Mo₃SiC₄ in P4̄3m, cubic
functional: DFT (PBEsol)
remark: doubtful: it includes the strain energy of another functional's geometry
enthalpy of mixing ΔH_mix from the F4̄3m end members SiC and MoC: 190.8 meV per atom

MoSiC₂ in P4̄m2, tetragonal
functional: DFT (PBEsol)
remark: doubtful: it includes the strain energy of another functional's geometry
enthalpy of mixing ΔH_mix from the F4̄3m end members SiC and MoC: 324.2 meV per atom